{"formula": "HfRhZn", "sg": "Cmcm", "xc": "r2SCAN+rVV10", "incompressibility [GPa]": 172}
{"formula": "InGaSe₃", "sg": "P6₁", "xc": "r2SCANh", "theoretical lowest direct bandgap [eV]": 2.43, "theoretical band gap in the presence of spin-orbit coupling [eV]": 2.35, "volumetric mass density [g/cm^3]": 5.15, "energy above the convex hull of competing phases [meV per atom]": -11}
{"formula": "Y₅ZnS₄", "sg": "I4/m", "xc": "r2SCAN meta-GGA", "λ⟨ω²⟩ (r2SCAN, with any SOC correction) [meV²]": 124, "logarithmic average phonon frequency ω_log in r2SCAN, including any spin-orbit correction [meV]": 19.4}
{"formula": "Ti5SiSb2", "sg": "I4/mcm", "case": "(110) surface", "xc": "r2SCAN meta-GGA", "electron work function [eV]": 4.1}
{"formula": "ZrMn₄Al₈", "sg": "I4/mmm", "xc": "r2SCAN meta-GGA", "ΔEf [eV per atom]": -0.3}
{"formula": "ordered CdSe₀.₇₅S₀.₂₅", "sg": "Pmn2₁", "xc": "r2SCAN+rVV10", "volumetric mass density [g/cm^3]": 5.42, "energy above the convex hull of competing phases [meV per atom]": 2, "E_coh [eV per atom]": 2.79}
{"formula": "BaCaZnP2", "sg": "Cmc21", "case": "(011) surface", "xc": "r2SCAN+rVV10", "remark": "may be polar", "surface energy γ [J/m²]": 0.9}
{"formula": "WB4", "sg": "P63/mmc", "xc": "G0W0 from r2SCAN", "G0W0 electron lifetime at 2 eV [fs]": 16.3, "inelastic mean free path (IMFP) of 2 eV electrons from G₀W₀ [nm]": 12.1, "inelastic mean free path (IMFP) of 5 eV electrons from G₀W₀ [nm]": 2.1, "G0W0 hole lifetime at 2 eV [fs]": 13.5, "hot-hole inelastic mean free path λh at 2 eV from one-shot GW [nm]": 6.2}
{"formula": "PbPr₂Se₄", "sg": "I4̄2d", "xc": "HSE06 hybrid DFT", "remark": "4f levels left out", "theoretical energy gap [eV]": 2.3}
{"formula": "ScPdSn", "sg": "P6̄2m", "xc": "r2SCAN, with independent particles", "film extinction coefficient at 365 nm": 2.74, "thin-film refractive index (n) at λ = 365 nm": 2.64}
{"formula": "Pb₂Ti₄O₉F₂", "sg": "C2/m", "xc": "r2SCAN+U", "incompressibility [GPa]": 130}
{"formula": "Tl2Cu2SnTe4", "sg": "Fmm2", "case": "(120) surface", "xc": "r2SCAN+rVV10", "surface energy γ [J/m²]": 0.4}